DFT results

Crystal; Symmetry; Method; Result
CInMg2; P3m1, #156; r2SCAN; "D_calc 3.74 g cm⁻³; E_compound − E_competing phases 49 meV atom⁻¹; cohesive energy of the solid 3.41 eV per atom; N(E_F) 0.29 per eV per atom"
InNb2Sn; Cm, #8; r2SCAN; "D_calc 8.18 g cm⁻³; E_compound − E_competing phases 87 meV atom⁻¹; cohesive energy of the solid 4.72 eV per atom; N(E_F) 0.58 per eV per atom"
HfLaO; Pbcm, #57; r2SCAN; "D_calc 9.45 g cm⁻³; E_compound − E_competing phases 80 meV atom⁻¹; cohesive energy of the solid 6.34 eV per atom; N(E_F) 0.61 per eV per atom"
O3SnZr; Pca21, #29; r²SCAN+rVV10; "D_calc 5.67 g cm⁻³; cohesive energy of the solid 6.40 eV per atom"
MoN4Sc2; Pnma, #62; r2SCAN; "D_calc 4.43 g cm⁻³; cohesive energy of the solid 6.08 eV per atom"
LaCo2F7; Cm; r²SCAN+U; "D_calc 5.28 g cm⁻³; E_compound − E_competing phases 133 meV atom⁻¹"
Ni2GeTe5; P63/mmc; r²SCAN+rVV10; "D_calc 7.22 g cm⁻³; E_compound − E_competing phases 93 meV atom⁻¹; cohesive energy of the solid 3.41 eV per atom; N(E_F) 0.51 per eV per atom"
InTeZn; P3m1, #156; r²SCAN+rVV10; "D_calc 5.91 g cm⁻³; E_compound − E_competing phases 76 meV atom⁻¹; cohesive energy of the solid 2.56 eV per atom; N(E_F) 0.17 per eV per atom"